formula	symmetry	theory	elastic stiffness c33 [GPa]	elastic stiffness c44 [GPa]	Poisson's ratio νH in the Hill approximation	vL (polycrystal) [km s⁻¹]	vt (polycrystal) [km s⁻¹]	elastic Debye temperature θD [K]
MoN2Zr	P-6, No. 174	PBEsol	583.9	156.8	0.270	7.910	4.442	652.2
AuBa2N	R3m, No. 160	PBEsol	83.34	22.64	0.324	2.928	1.495	166.2